- Co1 Ga5 (space group I4/mcm), Al_Ga (2-fold site), 1-in-20 replacement: DFT-PBEsol substitution energy -0.2 eV